Calculated properties

1. amorphous ternary oxide containing gallium and zinc in a mole ratio of 2 to 1, O atom (neighbours Ga at 1.92 Å (which has 4 O), Ga at 2.00 Å (4 O), Ga at 2.05 Å (5 O), Zn at 2.20 Å (4 O); 2.88 Å from the defect) at an O vacancy (charge +1; the missing O was bonded to 3 Ga; nearest metals Ga at 1.6 Å, Ga at 2.1 Å, Ga at 2.2 Å, Ga at 3.1 Å and Zn at 3.3 Å): DFT (r2SCAN) (remark: not checked against measurements; a learned potential made the glass; this form is never the stable one in HSE06) isotropic ¹⁷O hyperfine coupling -31.2 MHz, principal ¹⁷O hyperfine value (smallest in size) -21.7 MHz, principal ¹⁷O hyperfine value (middle in size) -21.8 MHz, principal ¹⁷O hyperfine value (largest in size) -50.1 MHz
2. amorphous ternary oxide containing indium and gallium in a mole ratio of 1 to 2, O atom (neighbours Ga at 1.83 Å (which has 4 O), Ga at 1.84 Å (4 O), In at 2.46 Å (6 O); 2.91 Å from the defect) at an O vacancy (charge +1; the missing O was bonded to 3 Ga; nearest metals Ga at 1.6 Å, Ga at 1.8 Å, Ga at 2.1 Å, In at 3.1 Å and Ga at 3.6 Å): HSE06 on r2SCAN geometries (remark: not checked against measurements; a learned potential made the glass; it may ionize in a larger cell; this form is never the stable one in HSE06) isotropic ¹⁷O hyperfine coupling -59.4 MHz, principal ¹⁷O hyperfine value (smallest in size) -48.7 MHz, principal ¹⁷O hyperfine value (middle in size) -49.2 MHz, principal ¹⁷O hyperfine value (largest in size) -80.4 MHz
3. amorphous In-Ga-Zn-O (In:Ga:Zn = 2:1:3), O atom (neighbours Zn at 1.99 Å (which has 4 O), Zn at 2.01 Å (4 O), In at 2.13 Å (6 O), In at 2.24 Å (5 O); 3.48 Å from the defect) at an O vacancy with one H 2.1 Å away (charge 0; as H on metal; the missing O was bonded to 2 In, 1 Ga and 1 Zn; the metals nearest to the vacant site are In at 1.7 Å, In at 1.8 Å, Ga at 2.5 Å, Zn at 2.6 Å and Zn at 3.2 Å): DFT (r2SCAN) (remark: not checked against measurements; a learned potential made the glass; this form is never the stable one in HSE06) isotropic ¹⁷O hyperfine coupling -26.4 MHz, principal ¹⁷O hyperfine value (smallest in size) -16.8 MHz, principal ¹⁷O hyperfine value (middle in size) -16.9 MHz, principal ¹⁷O hyperfine value (largest in size) -45.4 MHz
4. amorphous In-Ga-Zn-O (In:Ga:Zn = 2:1:1), O atom (neighbours In at 2.10 Å (which has 6 O), In at 2.22 Å (4 O), In at 2.32 Å (6 O), In at 2.36 Å (6 O); 2.91 Å from the defect) at an O vacancy with one H 2.4 Å away (charge 0; as H on metal; the missing O was bonded to 1 In and 2 Ga; the metals nearest to the vacant site are In at 1.8 Å, In at 2.4 Å, Ga at 2.6 Å, Zn at 3.0 Å and Ga at 3.5 Å): LAK on r2SCAN geometries (remark: not checked against measurements; a learned potential made the glass; this form is never the stable one in HSE06) isotropic ¹⁷O hyperfine coupling -70.0 MHz, principal ¹⁷O hyperfine value (smallest in size) -48.0 MHz, principal ¹⁷O hyperfine value (middle in size) -49.0 MHz, principal ¹⁷O hyperfine value (largest in size) -113 MHz
5. amorphous InGaZnO4 (cooled at 270 K/ps), O atom (neighbours Ga at 1.87 Å (which has 4 O), In at 2.15 Å (4 O), In at 2.21 Å (6 O), In at 2.54 Å (6 O); 3.45 Å from the defect) at an O vacancy holding one H (charge 0; as H on metal; the missing O was bonded to 1 In, 1 Ga and 2 Zn; nearest metals Ga at 1.8 Å, Zn at 1.9 Å, Zn at 2.2 Å, In at 2.4 Å and Zn at 3.4 Å): DFT (r2SCAN) (remark: not checked against measurements; a learned potential made the glass; it may ionize in a larger cell; this form is never the stable one in HSE06) isotropic ¹⁷O hyperfine coupling -63.4 MHz, principal ¹⁷O hyperfine value (smallest in size) -55.3 MHz, principal ¹⁷O hyperfine value (middle in size) -55.6 MHz, principal ¹⁷O hyperfine value (largest in size) -79.5 MHz
6. amorphous ternary oxide containing gallium and zinc in a mole ratio of 5 to 1, O atom (neighbours Ga at 1.90 Å (which has 3 O), Ga at 1.92 Å (4 O), Ga at 1.95 Å (5 O); 6.61 Å from the defect) at an O vacancy (charge +1; the missing O was bonded to 4 Ga; nearest metals Ga at 1.8 Å, Ga at 2.0 Å, Ga at 2.2 Å, Ga at 2.4 Å and Ga at 3.0 Å): HSE06 on r2SCAN geometries (remark: not checked against measurements; a learned potential made the glass; this form is never the stable one in HSE06) isotropic ¹⁷O hyperfine coupling -97.0 MHz, principal ¹⁷O hyperfine value (smallest in size) -84.0 MHz, principal ¹⁷O hyperfine value (middle in size) -85.0 MHz, principal ¹⁷O hyperfine value (largest in size) -122 MHz
7. amorphous ternary oxide containing gallium and zinc in a mole ratio of 1 to 1, O atom (neighbours Ga at 1.84 Å (which has 4 O), Ga at 1.85 Å (3 O), Ga at 1.89 Å (5 O); 3.17 Å from the defect) at an O vacancy holding one H (charge 0; as H on metal; the missing O was bonded to 2 Ga and 1 Zn; nearest metals Ga at 1.7 Å, Ga at 1.9 Å, Zn at 2.3 Å, Zn at 3.0 Å and Zn at 3.3 Å): DFT (r2SCAN) (remark: not checked against measurements; a learned potential made the glass; it may ionize in a larger cell; this form is never the stable one in HSE06) isotropic ¹⁷O hyperfine coupling -96.0 MHz, principal ¹⁷O hyperfine value (smallest in size) -87.0 MHz, principal ¹⁷O hyperfine value (middle in size) -88.0 MHz, principal ¹⁷O hyperfine value (largest in size) -112 MHz
8. amorphous ternary oxide containing indium and gallium in a mole ratio of 1 to 1, O atom (neighbours Ga at 1.92 Å (which has 5 O), Ga at 1.99 Å (6 O), Ga at 2.11 Å (5 O), In at 2.30 Å (4 O); 3.49 Å from the defect) at an O vacancy holding one H (charge 0; as H on metal; the missing O was bonded to 1 In and 2 Ga; nearest metals Ga at 2.0 Å, Ga at 2.3 Å, In at 2.4 Å, In at 2.7 Å and In at 3.5 Å): DFT (r2SCAN) (remark: not checked against measurements; a learned potential made the glass; this form is never the stable one in HSE06) isotropic ¹⁷O hyperfine coupling -44.7 MHz, principal ¹⁷O hyperfine value (smallest in size) -31.9 MHz, principal ¹⁷O hyperfine value (middle in size) -32.0 MHz, principal ¹⁷O hyperfine value (largest in size) -70.4 MHz
9. amorphous In-Ga-Zn-O (In:Ga:Zn = 1:1:4), O atom (neighbours Zn at 1.89 Å (which has 3 O), Zn at 1.99 Å (4 O), In at 2.22 Å (4 O), In at 2.35 Å (6 O); 2.11 Å from the defect) at an O vacancy with one H 3.6 Å away (charge 0; as H on metal; the missing O was bonded to 2 In and 2 Zn; the metals nearest to the vacant site are In at 1.9 Å, In at 2.2 Å, Zn at 2.3 Å, Zn at 2.5 Å and In at 3.5 Å): LAK on r2SCAN geometries (remark: not checked against measurements; a learned potential made the glass; it may ionize in a larger cell; this form is never the stable one in HSE06) isotropic ¹⁷O hyperfine coupling -44.4 MHz, principal ¹⁷O hyperfine value (smallest in size) -32.3 MHz, principal ¹⁷O hyperfine value (middle in size) -32.7 MHz, principal ¹⁷O hyperfine value (largest in size) -68.1 MHz
10. amorphous In-Ga-Zn-O (In:Ga:Zn = 3:2:1), O atom (neighbours Ga at 1.91 Å (which has 4 O), In at 2.15 Å (4 O), In at 2.15 Å (6 O), Zn at 2.18 Å (5 O); 3.19 Å from the defect) at an O vacancy with one H 3.1 Å away (charge 0; as H on metal; the missing O was bonded to 2 In and 2 Ga; the metals nearest to the vacant site are Zn at 2.2 Å, In at 2.2 Å, In at 2.3 Å, In at 2.5 Å and Ga at 3.6 Å): DFT (r2SCAN) (remark: not checked against measurements; a learned potential made the glass; it may ionize in a larger cell; this form is never the stable one in HSE06) isotropic ¹⁷O hyperfine coupling -66.9 MHz, principal ¹⁷O hyperfine value (smallest in size) -60.1 MHz, principal ¹⁷O hyperfine value (middle in size) -60.3 MHz, principal ¹⁷O hyperfine value (largest in size) -80.3 MHz
11. amorphous In-Ga-Zn oxide (In:Ga:Zn = 5:1:6), O atom (neighbours Zn at 2.00 Å (which has 4 O), In at 2.11 Å (5 O), In at 2.17 Å (5 O), In at 2.26 Å (4 O); 2.55 Å from the defect) at an O vacancy with one H 2.4 Å away (charge 0; as H on metal; the missing O was bonded to 2 In and 2 Zn; the metals nearest to the vacant site are In at 1.8 Å, In at 2.0 Å, In at 2.5 Å, Zn at 2.5 Å and Zn at 2.8 Å): LAK on r2SCAN geometries (remark: not checked against measurements; a learned potential made the glass; it may ionize in a larger cell; this form is never the stable one in HSE06) isotropic ¹⁷O hyperfine coupling -42.3 MHz, principal ¹⁷O hyperfine value (smallest in size) -34.0 MHz, principal ¹⁷O hyperfine value (middle in size) -34.1 MHz, principal ¹⁷O hyperfine value (largest in size) -58.8 MHz
12. amorphous-phase Ga₂O₃, O atom (neighbours Ga at 1.83 Å (which has 3 O), Ga at 1.89 Å (3 O), Ga at 2.01 Å (6 O); 2.16 Å from the defect) at an O vacancy with one H 2.9 Å away (charge 0; as H on metal; the missing O was bonded to 3 Ga; the metals nearest to the vacant site are Ga at 1.4 Å, Ga at 1.8 Å, Ga at 2.6 Å, Ga at 3.4 Å and Ga at 3.5 Å): DFT (r2SCAN) (remark: not checked against measurements; a learned potential made the glass; this form is never the stable one in HSE06) isotropic ¹⁷O hyperfine coupling -43.7 MHz, principal ¹⁷O hyperfine value (smallest in size) -30.0 MHz, principal ¹⁷O hyperfine value (middle in size) -30.3 MHz, principal ¹⁷O hyperfine value (largest in size) -71.0 MHz